## Ag-In compound AgIn [P-6m2], (11-20) facet, film 9.5 angstroms in thickness
vdW-DF-cx results
WF: 3.91 eV

## zincblende GaP [F-43m], (110) facet, film 7.8 angstroms in thickness
LAK results
remark: doubtful: it includes the strain energy of another functional's geometry
specific surface energy: 0.91 J m-2
measured: surface energy = 1.9 J/m² (zinc-blende, (110) face)